{"compound": "Ba2LaNbO6", "space_group": "No. 12", "system": "Pb atom occupying a Nb lattice site (PbNb), 1 in every 4 substituted", "method": "DFT (PBEsol)", "substitution energy [eV]": 8.50}
{"compound": "TaSn2PtSe8", "space_group": "No. 156", "method": "HSE12s", "density of states within about 0.4 eV of the Fermi level [states/eV per atom]": 0.171}
{"compound": "MnCoGe", "space_group": "No. 194", "system": "(10-10)-oriented surface, film thickness 10.4 Å", "method": "HISS", "computed band gap [eV]": 0.00}
{"compound": "HgInPSe", "space_group": "No. 160", "method": "DFT (PBEsol)", "remark": "without LO-TO splitting", "highest zone-center phonon frequency [cm⁻¹]": 301}
{"compound": "CaSnGeP2", "space_group": "No. 160", "method": "LAK", "onset of strong absorption (10 per μm) [eV]": 0.982, "reflectance at 589 nm [%]": 42.31, "extinction coefficient at 589 nm": 1.501, "refractive index at 193 nm": 0.647, "extinction coefficient at 193 nm": 2.370}
{"compound": "NbW2AlN4", "space_group": "P3m1", "system": "(11-20) surface, 6.0 Å film", "method": "DFT (r2SCAN)", "remark": "doubtful: the gap is so narrow that the bands may be crossed or inverted", "computed smallest direct gap [eV]": 0.185}
{"compound": "PdCu5Zn6", "space_group": "Cmmm", "method": "hybrid DFT (HSE06)", "density of states within about 0.4 eV of the Fermi level [states/eV per atom]": 0.232}
{"compound": "La2BiSbO4Te2", "space_group": "Amm2", "method": "MACE-MPA-0 (machine-learned potential)", "bulk modulus [GPa]": 64}
{"compound": "BaGa2Ge2", "space_group": "No. 63", "system": "neutral Ga monovacancy (VGa), 30-atom supercell, referenced to the pure elements", "method": "hybrid DFT (HSE06)", "remark": "doubtful: it includes the strain energy of another functional's geometry", "formation energy [eV]": 1.82}
{"compound": "aluminum antimonide", "space_group": "No. 8", "method": "DFT (PBEsol)", "formation energy [eV per atom]": 0.14, "experimental value": "AlSb (sphalerite, F-43m): formation enthalpy -12.44 kcal/mol (298 K, extrapolated from 800 K with constant ΔCp, solid-electrolyte emf)"}
{"compound": "Y6As5Bi", "space_group": "No. 12", "method": "LAK", "density of states within about 0.4 eV of the Fermi level [states/eV per atom]": 0.095}
{"compound": "Zn3Cd3S4Se2", "space_group": "No. 1", "method": "Stillinger-Weber (force field)", "volume [Å³ per atom]": 23.2}
{"compound": "Ta2NbAsP2", "space_group": "No. 38", "system": "(010)-oriented surface, film thickness 10.0 Å", "method": "vdW-DF2", "remark": "doubtful: it includes the strain energy of another functional's geometry", "surface energy [J/m²]": 2.15}
{"compound": "CdBe3Te4", "space_group": "No. 121", "method": "DFT (PBEsol)", "bulk modulus [GPa]": 55}
{"compound": "Ti5Nb2Au", "space_group": "No. 139", "system": "neutral Ti monovacancy (VTi) (next to 8 Ti), periodic cell with 32 atoms", "method": "hybrid DFT (HSE06)", "density of states within about 0.4 eV of the Fermi level [states/eV per atom]": 0.983}
{"compound": "KScS2", "space_group": "No. 166", "system": "(11-20)-oriented surface, film thickness 3.8 Å", "method": "hybrid DFT (HSE06)", "electron affinity [eV]": 2.06}
{"compound": "HfNbIn", "space_group": "No. 107", "system": "(110)-oriented surface, film thickness 12.5 Å", "method": "PET-OMAD-S (machine-learned potential)", "surface energy [J/m²]": 1.75}
{"compound": "CaPdNi2", "space_group": "No. 166", "system": "neutral Pd monovacancy (VPd) (6-fold site), 36-atom supercell, referenced to the pure elements", "method": "hybrid DFT (HSE06)", "remark": "doubtful: it includes the strain energy of another functional's geometry", "formation energy [eV]": 2.21}
{"compound": "InGaAl2N4", "space_group": "Amm2", "system": "neutral In-on-Ga antisite, 32-atom cell", "method": "DFT (LDA)", "computed widest gap near the Fermi level [eV]": 1.691, "computed gap between filled and empty levels [eV]": 1.691}
{"compound": "Sr4CrFeO6", "space_group": "C2/m", "method": "MACE-MPA-0 (machine-learned potential)", "remark": "not the ground state", "bulk modulus [GPa]": 82}
{"compound": "CuBSSe", "space_group": "Cc", "system": "(010) surface, 7.2 Å film", "method": "PBEsol+D3(BJ)", "electron affinity [eV]": 3.93}
{"compound": "Zr3RuRh2", "space_group": "No. 123", "system": "neutral Zr monovacancy (VZr) (next to 8 Rh), 24-atom supercell, referenced to the pure elements", "method": "DFT (PBEsol)", "remark": "doubtful", "formation energy [eV]": 2.60}
{"compound": "Ir4Cu", "space_group": "No. 87", "system": "(101)-oriented surface, film thickness 9.6 Å", "method": "SCAN+rVV10", "density of states within about 0.2 eV of the Fermi level [states/eV per atom]": 0.910}
{"compound": "Nb4C2SiGe", "space_group": "P-6m2", "system": "(11-20) surface, 6.4 Å film", "method": "hybrid DFT (HSE06)", "remark": "doubtful", "density of states within about 0.2 eV of the Fermi level [states/eV per atom]": 0.402}
{"compound": "Zr3AlC2 MAX phase", "system": "Sn atom occupying a Zr lattice site (SnZr) (6-fold site), 1 in every 18 substituted", "method": "hybrid DFT (HSE06)", "density of states within about 0.4 eV of the Fermi level [states/eV per atom]": 0.228}
{"compound": "L10 NiPt", "space_group": "P4/mmm", "system": "Al substituting for Ni, 1 in 16", "method": "DFT (r2SCAN)", "lattice constant a [Å]": 2.718, "lattice constant c [Å]": 3.567, "mean distance from the doped site to its 12 nearest neighbours [Å]": 2.663, "change in volume per atom [%]": 0.432}
{"compound": "RbK5AsBi", "space_group": "No. 187", "method": "hybrid DFT (HSE06)", "energy of mixing from K6AsBi and Rb6AsBi in the P-6m2 structure [meV/atom]": 17.2}
{"compound": "YNi4Ga2Al", "space_group": "No. 166", "system": "(11-20)-oriented surface, film thickness 10.0 Å", "method": "HISS", "work function [eV]": 4.37}
{"compound": "In3Ga3AsSb5", "space_group": "P3m1", "system": "neutral In vacancy (site 1 of 3), 36-atom cell", "method": "GAM", "remark": "doubtful: the moment doesn't fit the electron count, so bands are partly filled on this k-mesh", "computed gap between filled and empty levels [eV]": 0.000}
{"compound": "SrCa2Ir", "space_group": "No. 63", "system": "neutral Sr-on-Ca antisite (SrCa), periodic cell with 24 atoms", "method": "hybrid DFT (HSE06)", "density of states within about 0.4 eV of the Fermi level [states/eV per atom]": 0.437}
{"compound": "Ti3VCN3", "space_group": "R3m", "method": "DFT (PBEsol)", "bulk modulus [GPa]": 303}
{"compound": "GaB3N3P", "space_group": "No. 156", "system": "(11-20)-oriented surface, film thickness 7.2 Å", "method": "HSE12s", "computed smallest direct gap [eV]": 1.553}